First-principles data

Compound  Symmetry  System  Method  Remark  Result  expt.
RbNaHgF6  P312  neutral F interstitial, 27-atom cell  HSE06  doubtful: the average over energy may be far from the value at the Fermi level itself, and can even change the other way  electronic density of states near the Fermi level (within about 0.4 eV) 0.287 states/eV per atom  -
Ac₂Li₆As₃P  Cm  -  PBEsol  -  volume per atom 20 Å3/atom  -
Ti2Pt  I4/mmm  neutral O interstitial, 27-atom cell, from the pure elements  SOGGA  doubtful: it includes the strain energy of another functional's geometry  formation enthalpy -4.4 eV  -
InNa₅S₄  P2₁/m  (001) surface, 15.6 Å slab  PBEsol  -  electron affinity χ 2.0 eV  -
MoRb₂O₂S₂  C2/c  (001) surface, 8.4 Å slab  PET-OMAD-S (machine-learned potential)  -  surface energy σ 0.1 J/m2  -
Ga₅IrZr  P4/mmm  Li replacing Ga (LiGa) (12-fold site), 1 of 20 replaced  r²SCAN  doubtful  substitution energy -0.4 eV  -
Mo₆NbTi  P4/mmm  -  r²SCAN  -  electronic density of states near the Fermi level (within about 0.4 eV) 0.626 states/eV per atom  -
Ga₅PAs₃Sb  Cm  -  HSE06  -  calculated largest spacing between adjacent energy levels near the Fermi level 1.169 eV; calculated highest occupied to lowest unoccupied eigenvalue gap 1.169 eV  -
Al₃Ga₃P₂As₄  Pmm2  Si replacing Ga (SiGa) (next to 3 As and 1 P), 1 of 6 replaced  PBEsol  -  calculated largest spacing between adjacent energy levels near the Fermi level 1.077 eV; calculated highest occupied to lowest unoccupied eigenvalue gap 0.000 eV  -
MgY2O4  Imma  neutral Mg vacancy, 28-atom cell  PBE0  -  net spin magnetisation per cell 2 μ_B; maximum spin magnetic moment on a single atom 0.428 μ_B  -
Au₂Mg₂Ca  P2/m  Ni replacing Au (NiAu), 1 of 12 replaced  PBEsol  -  electronic density of states near the Fermi level (within about 0.4 eV) 0.467 states/eV per atom  -
AgPd₂Sc₂  P4/mbm  neutral vacant Sc site (VSc), 30-site supercell  BEEF-vdW  -  electronic density of states near the Fermi level (within about 0.4 eV) 0.614 states/eV per atom  -
rock-salt NpN  -  -  HISS  -  calculated electronic band gap 0.0 eV  band gap 0 eV (NaCl type, metallic, no gap)
TiHfN  C2/m  -  HISS  -  electronic density of states near the Fermi level (within about 0.4 eV) 0.453 states/eV per atom  -
Ca₅Sr₃  R-3m  -  optB88-vdW  -  calculated electronic band gap 0.0 eV  -
NbZr₄N₄  I4/m  (100) surface, 7.1 Å slab  r²SCAN  -  surface energy σ 2.2 J/m2  -
RbSiH₃  P2₁/m  -  PBEsol  -  calculated largest spacing between adjacent energy levels near the Fermi level 1.920 eV; calculated highest occupied to lowest unoccupied eigenvalue gap 1.920 eV  -
Pt₂CaO₄  P4₂/mmc  Sb replacing Pt (SbPt), 1 of 8 replaced  r2SCAN+rVV10  -  electronic density of states near the Fermi level (within about 0.4 eV) 0.514 states/eV per atom  -
SrInN  P4/nmm  (100) surface, 9.6 Å film  vdW-DF2  doubtful  electronic density of states near the Fermi level (within about 0.2 eV) 0.264 states/eV per atom  -
Ti₂Cs₂TeSe₃  P1  -  r²SCAN  -  net magnetization 0.2 Bohr magnetons per atom  -
Hf2IrAl3  P63/mmc  (10-10) surface, 13.5 Å film  N12  -  E_vac − E_F 3.6 eV  -
AlGa₂Au₃  Pmmn  -  PBEsol  -  volume per atom 17 Å3/atom  -
In4Ga3PAs6  P1  neutral As-on-Ga antisite (site 2 of 3), 28-atom cell  HSE06  -  calculated largest spacing between adjacent energy levels near the Fermi level 0.344 eV; calculated highest occupied to lowest unoccupied eigenvalue gap 0.344 eV  -
In₂TeSe  P-6m2  Ga replacing In (GaIn) (next to 1 In and 3 Te), 1 of 16 replaced  LDA  doubtful: it includes the strain energy of another functional's geometry  substitution energy 0.0 eV  -
Ni₃CoSi₈  Fmmm  Sn replacing Si (SnSi), 1 of 16 replaced  r²SCAN  -  substitution energy 1.6 eV  -
Zn₇S₆Se  R3m  neutral vacant S site (VS) (site 4 of 6), supercell size: 42 atoms, reference: pure elements  PBEsol  -  formation enthalpy 3.7 eV  -
SiGe  P-6m2  -  PBEsol  -  volume per atom 21 Å3/atom  -
Pt3Ge2  Cmcm  As substituting for Ge (7-fold site), 1 in 12  HSE06  doubtful: it includes the strain energy of another functional's geometry  substitution energy 0.5 eV  -
Nb₂AlTiC₄  P-1  -  LDA (VWN)  -  electronic density of states near the Fermi level (within about 0.4 eV) 0.229 states/eV per atom  -
Al₅Ti₂Zr  I4/mmm  Si replacing Al (SiAl) (next to 8 Al and 4 Zr), 1 of 25 replaced  r2SCAN+SOC  -  electronic density of states near the Fermi level (within about 0.4 eV) 0.481 states/eV per atom  -
SnGeTe₃  -  free-standing 2D crystal  r2SCAN+SOC  doubtful: the average over energy may be far from the value at the Fermi level itself, and can even change the other way  electronic density of states near the Fermi level (within about 0.4 eV) 0.379 states/eV per atom  -
AgTi₂  I4/mmm  As replacing Ti (AsTi), 1 of 18 replaced  r²SCAN  -  electronic density of states near the Fermi level (within about 0.4 eV) 0.784 states/eV per atom  -